At the r2SCAN meta-GGA level, La₃CuSiS₇ [P6₃, hexagonal] shows a rms displacement at 298 K (S, c) of 0.094 Å and a rms displacement at 298 K (S, perpendicular to c) of 0.090 Å.
According to r2SCAN+U, Sr₂CoTiO₆ [Fm3̄m, cubic] (remark: without LO-TO splitting) has a top optical phonon of 792 cm⁻¹.
According to r2SCAN meta-GGA, Nb₂Ru₃Sn₂ [R3m, rhombohedral] (temperature: 300 K) has a cubic forces at classical thermal displacements percent of harmonic of 13, a four phonon percent of heat carrying phonons scattering of 3 and a tunnelling percent of conductivity of 1.
According to r2SCAN+U, Y₄MgV₃O₁₂ [P1̄, triclinic] has a highest phonon frequency of 688 cm-1, a highest longitudinal phonon frequency at gamma of 684 cm-1, a mean phonon frequency of 357 cm-1, a Debye temperature of the mean phonon frequency of 684 K, a widest phonon gap of 0 cm-1 and a zero point energy of 66.3 meV/atom.